Compound; System; Method; Remark; Result
amorphous Si3N4 film surface with NH2 and NH site densities of 4.3 and 4.3 nm⁻², respectively; inhibitor layer of 2,2,6,6-tetramethyl-3,5-heptanedione (enol) (bound by Hthd + NH2* → C11H19O2* + NH3), surface cell area 1.16 nm²; rev-vdW-DF2//r2SCAN+rVV10; "r2SCAN+rVV10 missed its lab check on layers' densities and losses; one patch of a glass that a learned potential made; the slab has a lower form; this layer may not form"; saturation coverage (until sites run out or further molecules gain over 0.6 eV less than the first) 1.7 molecules per nm²
Si (elemental silicon); Si vacancy adjacent to substitutional S, charge -1, spin 1/2, about Cs symmetry, nucleus: Si with 4 Si at 2.36 to 2.38 Å, 6.24 Å from the atom with the most spin, mean of 2 alike; HSE06 hybrid DFT; "sensitive to the k-mesh; rough, as it's sensitive to the k-mesh; the isotropic part lacks core polarization"; "principal ²⁹Si hyperfine value (smallest in size) -12.4 MHz; principal ²⁹Si hyperfine value (middle in size) -12.7 MHz; principal ²⁹Si hyperfine value (largest in size) -18.3 MHz"
InGaZnO4 in the amorphous state; "O atom (neighbours Ga at 1.91 Å (which has 5 O), In at 2.11 Å (5 O), In at 2.15 Å (6 O); 2.41 Å from the defect) at an O vacancy (charge 0; the missing O was bonded to 1 In and 3 Ga; nearest metals Ga at 1.8 Å, Ga at 2.3 Å, Ga at 2.3 Å, In at 2.4 Å and Ga at 3.6 Å)"; r2SCAN meta-GGA; "such values missed their lab check; a learned potential made the glass; it may ionize in a larger cell"; "quadrupole coupling C_Q of ¹⁷O 6.19 MHz; field-gradient asymmetry η 0.08"
gas-phase reaction SiH3(OSiH3) → SiH2 + SiH3(OH); -; transition-state theory on ωB97M-V//PBE0-D3(BJ); not checked against measurements; "log10 of the high-pressure rate constant in s⁻¹ (200 °C) -23.6; log10 of the high-pressure rate constant in s⁻¹ (300 °C) -17.0; log10 of the high-pressure rate constant in s⁻¹ (400 °C) -12.3"
wurtzite AlN with Ga on 16.7% of the cation sites and Gd on 16.7% of the cation sites; stress-free, one quasi-random Al32Ga8Gd8N48 cell; r2SCAN meta-GGA; the same calculation in r2SCAN+rVV10 missed its lab check; "optical permittivity perpendicular to c 5.04; optical permittivity along c 5.13"
(101) face of alpha-cristobalite SiO2 carrying 4.9 hydroxyls per square nanometre as single silanols; "F atom (bonded to Ti; accepting an H bond from O; one of 4 alike) of intact adsorbed TiF4, θ = 0.61 nm⁻²"; r2SCAN ΔSCF on r2SCAN+rVV10 geometries; its lab check passed, but had no case like this; core-level F 1s binding energy (from the vacuum level of the adsorbate-free surface, calibrated to one measured line) 690.93 eV
Cl-terminated (-111) surface of monoclinic HfO2 with 9.2 Cl atoms per nm²; reaction Hf* + 4 Cl* + Hhfac(g) → Hf vacancy + HfCl3(hfac)(g) + HCl(g) at a top Hf atom (originally bonded to 4 O and 3 Cl), 1.31 nm² supercell; rev-vdW-DF2//r2SCAN+rVV10; "r2SCAN+rVV10 missed its lab check on which materials etch; includes the strain of a crowded layer; may include a rearrangement of the surface"; overall reaction energy per atom removed 0.64 eV
the reaction CH3C(O)CC(CH3)O* → CH3CCC(CH3)O* + O* on Mo(110); -; RPBE//rev-vdW-DF2; not checked against measurements; reaction energy (each species adsorbed separately) -1.64 eV
reaction cod* + O* → cyclo[CCH2CH2CHCHCH2CH2CH]* + OH* on Ru(0001); cod: 1,5-cyclooctadiene; harmonic transition-state theory on rev-vdW-DF2; this method missed its lab check on barriers; "log10 of the forward rate constant in s⁻¹ (200 °C, per site at unit coverages) 1.0; log10 of the forward rate constant in s⁻¹ (300 °C, per site at unit coverages) 3.1; log10 of the forward rate constant in s⁻¹ (400 °C, per site at unit coverages) 4.7; log10 of the backward rate constant in s⁻¹ (300 °C, per site at unit coverages) 5.2"
Fe + Kr system (two neutral atoms in free space); lowest electronic state found, relative to the separated-atom limit; scalar-relativistic CCSD(T); not checked against measurements; "interaction energy (1.4 Å apart) 21.42 eV; interaction energy (1.6 Å apart) 9.973 eV; interaction energy (1.8 Å apart) 4.930 eV; interaction energy (2.6 Å apart) 0.634 eV; interaction energy (2.8 Å apart) 0.418 eV; interaction energy (3 Å apart) 0.255 eV"
Zr_Ga at the 180° (21-30) domain wall in wurtzite GaN; stepped IDB* (a kink each 2½ cells), propagating through movement of those kinks, net defect charge +1, one defect in each 87 Å² of wall; PBEsol on r2SCAN+rVV10 geometries; "not checked against measurements; uncorrected for its images' field, which can attract the wall"; "barrier for the wall to step through the defect (easier direction) 0.736 eV; barrier for the wall to step through the defect (harder direction) 0.741 eV; highest overall climb for the wall to pass the defect (easier direction) 1.246 eV; highest overall climb for the wall to pass the defect (harder direction) 1.268 eV"
gaseous ZrCl2Br; name: bromodichlorozirconium; CCSD(T)//ωB97X-D3(BJ); "not checked against measurements; a ground state's spin is unsure"; "adiabatic electron affinity 1.43 eV; anion vertical detachment energy 1.53 eV"
clean W(110) surface; "reaction Hf(NMe2)4 → C8H23HfN4* + H* (by C-H scission; Hf(NMe2)4 = tetrakis(dimethylamido)hafnium) at a full inhibitor layer of 2,2,6,6-tetramethyl-3,5-heptanedione (enol) (bound by Hthd → C11H19O2* + ½ H2; 1.3 per nm²), less one molecule per cell,, at a gas pressure of 10 Pa, in a 1.48 nm² simulation cell"; transition-state theory on optB88-vdW//r2SCAN+rVV10; "not checked against measurements; with estimated vibrations"; "Arrhenius activation energy of the reaction from the adsorbed state (250 °C) 0.43 eV; log10 of the rate constant of the reaction from the adsorbed state in s⁻¹ (250 °C) 9.0; log10 of the reverse rate constant in s⁻¹ (250 °C) 3.7; log10 of the reaction probability per collision (250 °C) 0.0"
gaseous Hf(vinyl)Cl3; name: trichloro(vinyl)hafnium; binary-encounter-Bethe (BEB) theory on Hartree-Fock orbitals with an ωB97M-V threshold; "not checked against measurements; Hartree-Fock's electronic state may differ from DFT's"; "total electron-impact ionization cross section at 100 eV 16.5 Å²; total electron-impact ionization cross section at 200 eV 12.9 Å²; total electron-impact ionization cross section at 500 eV 7.51 Å²; total electron-impact ionization cross section at 1000 eV 4.53 Å²"
F_O defect in a-In-Zn-O (In/Zn = 1/5); O site whose first shell was Zn (1.90, 1.91, 1.92 Å) and In (2.30 Å), electron chemical potential at the CBM, atomic chemical potentials set by ½F2 and ½O2; HSE06 (relaxed in HSE06); "a learned potential made the glass; not checked against measurements; one site in one model; may include the glass's own relaxation"; formation energy (charge +1) -0.65 eV
SiMeCl3 adsorbed on bare anatase TiO2(101); coverage 0.86 per nm², reacted: split into SiCH3Cl2 (on O and Ti) and Cl (on Ti), 1 Si-Cl bond opened; RPBE-D3//r2SCAN+rVV10; "not checked against measurements; other products may be lower"; reactive adsorption energy from the gas (negative if exothermic) -1.27 eV